Computed values

| Formula | Symmetry | experiment | Theory | Result |
|---|---|---|---|---|
| HfTa5C6 | P-3m1 | - | PET-OMAD-S (machine-learned potential) | bulk modulus 294 GPa |
| magnesium phosphide | P3̄m1, #164 | Mg3P2 (cubic, Ia-3): formation enthalpy -466 kJ/mol | r2SCAN+D3(BJ) | energy of formation -0.80 eV/atom |